Compound, Symmetry, System, Theory, ΔH_f [eV atom⁻¹]
TaNb3As2P2, Cm, -, PET-OMat-S (machine-learned potential), -0.80
CsPbI₂Br, Pmmm, "input space group Pmmm, No. 47", revPBE+D3(BJ), -1.40